Simulation summary

1. Sc$_2$Rh$_2$In$_3$ (No. 12): r2SCAN mean Bader atomic volume of scandium 12.1 Å^3, mean Bader atomic volume of rhodium 24.1 Å^3, mean Bader atomic volume of indium 22.1 Å^3
2. NaCl-type radium oxide: HSE06 calculated smallest direct gap 3.12 eV, calculated electronic band gap E$_g$ with SOC included 2.97 eV, calculated min. direct gap (incl. SOC) 2.97 eV
3. K$_4$Mg$_3$Cl$_{10}$ (No. 139): r²SCAN+rVV10 convex hull distance ΔE$_{hull}$ 18 meV/atom, crystal binding energy relative to isolated atoms 3.58 eV per atom, calculated density 2.28 g cm⁻³
4. Rh5Zn6 (Immm): r2SCAN reflectivity for light of wavelength 450 nm 51 %, reflectivity for light of wavelength 550 nm 57 %, reflectivity for light of wavelength 633 nm 58 %, reflectivity for light of wavelength 650 nm 59 %